Formula & Symmetry & System & Theory & Remark & net spin moment [μB per atom] \\
\hline
ZnMn2V & P4/mmm & - & mBEEF & doubtful & 1.11 \\
Co2AgBO4 & I-42m & - & HSE06 & not the ground state & 0.75 \\
CuCo4Zr & F-43m & - & PBEsol & - & 0.69 \\
Ni4Fe3Ge & P4/mmm & 8 GPa & r2SCAN & - & 1.30 \\